Computed values

At the r2SCAN with semicore states level, a Ga atom (bonded to 4 O at 1.80 to 1.87 Å) in Ga2O3 in the amorphous state (pristine, quenched model 7) (remark: such values missed their lab check; a learned potential made the glass) shows a gallium-71 quadrupolar coupling C_Q of 16.3 MHz.
At the hybrid DFT (HSE06) level, As on Ga's site with added H near the interface of Al2O3 on As-terminated In0.5Ga0.5As(001) (in the In0.5Ga0.5As, 2.3 Å away from interface 1 with Al2O3, top (001) face, arsenic termination) (remark: one site in one model; a metastable level; this method missed its lab check) shows a (0/-1) charge transition level above the VBM of In0.5Ga0.5As of 0.50 eV.